Simulation summary

TiMoAl2(010) surface in Imm2, t_film = 12.6 Å by vdW-DF3-opt2 (remark: doubtful: it includes the strain energy of another functional's geometry) -> surface energy 2.04 J m⁻²
MgZr3Pt2PdAl2 in Amm2, (010) surface, 18.6 Å film by r²SCAN+SOC -> surface energy 2.15 J m⁻²
ZrRhAg2(100) surface in I4/mmm, t_film = 7.6 Å by SevenNet-0 (machine-learned potential) -> surface energy 1.37 J m⁻²
SrPtSb(11-20) surface in P-6m2, t_film = 4.5 Å by PET-MAD-S 1.6 (machine-learned potential) -> surface energy 0.79 J m⁻²
Sc3TiIr4(110) surface in P4/mmm, t_film = 4.4 Å by PBEsol -> surface energy 1.91 J m⁻²
Nb6WRh(100) surface in I4/mmm, t_film = 6.8 Å by HSE12 (remark: doubtful: it includes the strain energy of another functional's geometry) -> surface energy 2.76 J m⁻²
Sc2IrCoGa4(010) surface in Amm2, t_film = 4.1 Å by HSE06 (remark: doubtful: it includes the strain energy of another functional's geometry) -> surface energy 1.71 J m⁻²
WPt3(100) surface in Pmmn, t_film = 9.1 Å by AM05 (remark: doubtful: it includes the strain energy of another functional's geometry) -> surface energy 2.42 J m⁻²
TiGeO4(100) surface in I-4m2, t_film = 5.6 Å by LDA (remark: doubtful: it includes the strain energy of another functional's geometry) -> surface energy 0.96 J m⁻²
Cs2KIrF6(110) surface in Fm-3m, t_film = 9.6 Å by HSE06 -> surface energy 0.35 J m⁻²
Ru2NiAl3 in P4/mmm, (110) surface, 4.2 Å film by r2SCAN -> surface energy 2.38 J m⁻²
Hf2RhZn in P4/mmm, (110) surface, 7.0 Å film by HSE06 (remark: doubtful: it includes the strain energy of another functional's geometry) -> surface energy 1.69 J m⁻²